First-principles data

Crystal; Case; Theory; Remark; Enthalpy change from the free reactants at 298 K [kJ mol⁻¹]
reactant complex of the gas-phase protolysis MoCp2Cl2 + HI → MoCpCl2I + CpH; multiplicity = 1; PBE0-D3(BJ)//ωB97X-D3(BJ); not checked against measurements; -40.9
intermediate in the gas-phase reaction IrCl(CO)₃ + SiHCl₃ → Ir(SiCl₃)(CO)₃ + HCl; singlet state, reacting bonds present: old Ir–Cl and new Ir–Si only; PW6B95-D3(BJ)//ωB97X-D3(BJ); not checked against measurements; -61.5
prereaction complex for the ligand exchange ReF₆(g) + Al(CH₃)₂Cl(g) → ReClF₅(g) + Al(CH₃)₂F(g); doublet state; PBE0-D3(BJ)//ωB97X-D3(BJ); "not checked against measurements; strong spin-orbit coupling is left out"; -24.7
gas-phase reactant complex (RC) in which CH₃CH(CH₃)OH meets Pt(acac)2 ahead of protolytic exchange to Pt(CH₃CH(CH₃)O)(acac) + Hacac; "singlet; Hacac: acetylacetone (enol), acac: acetylacetonate"; PBE0-D3(BJ)//ωB97X-D3(BJ); not checked against measurements; -32.3
the reactant complex of the gas-phase abstraction Rh(EtCp)(cod) + H → Rh(cyclo[C(CHCH3)CHCHCHCH])(cod) + H2; "doublet; cod: 1,5-cyclooctadiene"; ωB97M-V//ωB97X-D3(BJ); not checked against measurements; -90.2
the reactant complex of the gas-phase protolysis Al(CH3)2Cl + PH3 → Al(CH3)2(PH2) + HCl; singlet; PW6B95-D3(BJ)//ωB97X-D3(BJ); not checked against measurements; -49.7
reactant complex of the gas-phase protolysis Ni(Me-amd)2 + HCOOH → Ni(Me-amd)(HCOO) + HMe-amd; "singlet; HMe-amd: N,N'-dimethylacetamidine, Me-amd: N,N'-dimethylacetamidinate"; ωB97M-V//ωB97X-D3(BJ); not checked against measurements; -55.7
the reactant complex of the gas-phase protolysis Ti(N(CH3)2)4 + H2O2 → Ti(N(CH3)2)3(OOH) + HN(CH3)2; singlet; PBE0-D3(BJ)//ωB97X-D3(BJ); not checked against measurements; -34.5
the reactant complex of the gas-phase ligand exchange Cu(acac)2 + AlI3 → Cu(acac)I + Al(acac)I2; "doublet; acac: acetylacetonate"; PW6B95-D3(BJ)//ωB97X-D3(BJ); not checked against measurements; -156.0
an intermediate of the gas-phase ligand exchange SnH2Cl2 + AlH3 → SnH3Cl + AlH2Cl; singlet, with both the old and the new bonds; PW6B95-D3(BJ)//ωB97X-D3(BJ); not checked against measurements; -63.8
reactant complex of the gas-phase protolysis MoH2(EtCp)2 + HI → MoH(EtCp)2I + H2; multiplicity = 1; r2SCAN-D4//ωB97X-D3(BJ); not checked against measurements; -38.4
prereaction complex for the ligand exchange Pt(CH₂CHCH₂)₂(g) + AlH₃(g) → PtH(CH₂CHCH₂)(g) + AlH₂(CH₂CHCH₂)(g); multiplicity = 1; ωB97M-V//ωB97X-D3(BJ); not checked against measurements; -70.5
product complex (PC) for Rh(CH₂CHCH₂)(CO)₂ + HBr → RhBr(CO)₂ + CH₃CHCH₂ (protolysis, gas phase); multiplicity = 1; PW6B95-D3(BJ)//ωB97X-D3(BJ); not checked against measurements; -105.8
reactant complex of the gas-phase reaction MoO2(acac)2 + cyclo[NHSiH2NHSiH2] → MoO(cyclo[NSiH2NHSiH2])(acac)2(OH); "singlet; second reactant: a molecular model of a silazane ring of two Si; surface modeled: silicon nitride; acac: acetylacetonate"; r2SCAN-D4//ωB97X-D3(BJ); "not checked against measurements; a structure keeps a stray imaginary mode"; -32.7
reactant complex of the gas-phase ligand exchange Ta((CH3)3CN)(N(CH3)2)3 + AlH(CH3)2 → TaH((CH3)3CN)(N(CH3)2)2 + Al(N(CH3)2)(CH3)2; multiplicity = 1; PBE0-D3(BJ)//ωB97X-D3(BJ); not checked against measurements; -162.4
the reactant complex of the gas-phase ligand exchange SiH2I2 + Al(C2H5)3 → SiH2ICH2CH3 + Al(C2H5)2I; singlet; r2SCAN-D4//ωB97X-D3(BJ); not checked against measurements; -23.9
reactant-side complex (gas-phase protolysis, Si(CH₃)(OH)₃ + H₂O → Si(OH)₄ + CH₄); multiplicity = 1; PBE0-D3(BJ)//ωB97X-D3(BJ); not checked against measurements; -32.3
reactant-side complex (gas-phase protolysis, Ga(C₂H₅)₂(NH₂) + NH₃ → Ga(C₂H₅)(NH₂)₂ + C₂H₆); multiplicity = 1; PW6B95-D3(BJ)//ωB97X-D3(BJ); not checked against measurements; -52.3
prereaction complex for the ligand exchange MoO(CH₃)Cl₃(g) + Al(CH₃)₃(g) → MoO(CH₃)₂Cl₂(g) + Al(CH₃)₂Cl(g); multiplicity = 1; PW6B95-D3(BJ)//ωB97X-D3(BJ); not checked against measurements; -38.5
reactant complex of the gas-phase protolysis Hf(N(CH3)2)3Cp + HCOOH → Hf(N(CH3)2)3(HCOO) + CpH; multiplicity = 1; PBE0-D3(BJ)//ωB97X-D3(BJ); not checked against measurements; -56.4
the product complex of the gas-phase protolysis ScCp2Cl + HI → ScCpClI + CpH; singlet; PW6B95-D3(BJ)//ωB97X-D3(BJ); not checked against measurements; -64.3
reaction intermediate for the protolytic cleavage Ta(NH₂)Br₄ + NH₃ → Ta(NH₂)₂Br₃ + HBr (gas phase); S = 0, reacting bonds present: only the original H-N and the newly formed Ta-N; PBE0-D3(BJ)//ωB97X-D3(BJ); not checked against measurements; 4.9
Al(C₂H₄)(C₂H₅)₂···OH product complex formed by gas-phase abstraction from Al(C₂H₅)₃ by atomic oxygen; S = 1; PBE0-D3(BJ)//ωB97X-D3(BJ); not checked against measurements; -294.2
reactant-side complex (gas-phase protolysis, Ta(CH₃)₃Cl₂ + N₂H₄ → Ta(NH₂NH)(CH₃)₃Cl + HCl); multiplicity = 1; PW6B95-D3(BJ)//ωB97X-D3(BJ); not checked against measurements; -58.7
ligand-transfer intermediate in the gas-phase reaction Co(CH₂CHCH₂)(CO)₃ + BCl₃ → CoCl(CO)₃ + BCl₂CH₂CHCH₂; singlet state, old and new bonds both present; PW6B95-D3(BJ)//ωB97X-D3(BJ); not checked against measurements; -15.3
reactant complex of the gas-phase ligand exchange Mo(CH2CHCH2)Cp(CO)2 + AlH(CH3)2 → MoHCp(CO)2 + Al(CH2CHCH2)(CH3)2; multiplicity = 1; PW6B95-D3(BJ)//ωB97X-D3(BJ); not checked against measurements; -50.4
product complex of the gas-phase ligand exchange Cu(dmap)2 + SiH(CH3)3 → CuH(dmap) + Si(CH3)3(OCH(CH2N(CH3)2)(CH3)); "doublet; dmap: 1-dimethylamino-2-propoxide"; PW6B95-D3(BJ)//ωB97X-D3(BJ); not checked against measurements; -49.5
the reactant complex of the gas-phase abstraction Ir(Me-amd)(CO)2 + CH3 → Ir(CH3NC(CH2)NCH3)(CO)2 + CH4; "doublet; Me-amd: N,N'-dimethylacetamidinate"; PW6B95-D3(BJ)//ωB97X-D3(BJ); not checked against measurements; -6.4
pre-reaction complex of the gas-phase insertion Al(CH₃)₂Cl + GeH₂ → Al(GeH₂Cl)(CH₃)₂; multiplicity = 1; ωB97M-V//ωB97X-D3(BJ); not checked against measurements; -103.7
product complex of the gas-phase ligand exchange Ni(CH2CHCH2)Cp + GeH4 → NiHCp + GeH3CH2CHCH2; multiplicity = 1; r2SCAN-D4//ωB97X-D3(BJ); not checked against measurements; -7.3
product complex of the gas-phase ligand exchange Ir(CH2CHCHCH2)Cp + Al(CH3)3 → Ir(CH2CHCHCH2)(CH3) + Al(CH3)2Cp; multiplicity = 1; PBE0-D3(BJ)//ωB97X-D3(BJ); not checked against measurements; 16.6
the reactant complex of the gas-phase protolysis Ti(CH3O)2I2 + CH3OH → Ti(CH3O)3I + HI; singlet; PW6B95-D3(BJ)//ωB97X-D3(BJ); not checked against measurements; -53.2